Computed values

Compound  Symmetry  System  Theory  Remark  A$_{iso}$(¹⁷⁷Hf) [MHz]  Axial part (A∥ − A$_{iso}$)/2 of the ¹⁷⁷Hf hyperfine tensor [MHz]
monoclinic HfO$_2$  P2$_1$/c  point defect Ba$_{Hf}$, charge -1, spin 1/2, about C1 symmetry, nucleus: Hf with 7 O at 2.02 to 2.32 Å, 2.12 Å from the atom with the most spin  HSE06 hybrid DFT  this charge is never the stable one; the isotropic part lacks core polarization  -5.50  1.56